DFT results

Compound; Symmetry; Theory; Volume [Å³/atom]
Na3Sm2BiS6; C2/m; r2SCAN; 24
TlPuSn2Br8; P-1; r2SCAN+U; 38
orthorhombic Mg3 Pt4 Zr1; Pmma; r2SCAN; 16
tetragonal Fe1 Ni2 Zn1; P4/mmm; r2SCAN; 11
monoclinic La2 Np1 O8 Tl1; P2/m; r2SCAN; 15
cubic F8 Ga1 Tl5; F-43m; r2SCAN; 23
orthorhombic Al6 Ni1 Ru5; Immm; r2SCAN; 13
orthorhombic Ga2 Hf1 Pt2; Pmmn; r2SCAN; 18